zincite (zinc(II) oxide), interstitial nitrogen, charge +2, spin 1/2, about Cs symmetry, nucleus: Zn with 4 O at 1.93 to 2.15 Å, 2.88 Å from the atom with the most spin, mean of 2 alike
functional: HSE06 hybrid DFT
remark: this charge is never the stable one; the isotropic part lacks core polarization
isotropic ⁶⁷Zn hyperfine coupling a: 6.68 MHz
axial ⁶⁷Zn hyperfine coupling b (A∥ = a + 2b): 1.00 MHz